Simulation summary

* clean platinum (111) surface, ordered monolayer of the carboxylic acid C13H23F3O2 (R-COOH → RCOO* + ½ H2, R = 12,12,12-trifluorododecyl), 4.28 molecules per nm², 2 per cell: rev-vdW-DF2 (remark: this kind of calculation missed its lab check; such tilts were far too large) average tilt of the tails away from the perpendicular to the surface 40.5 °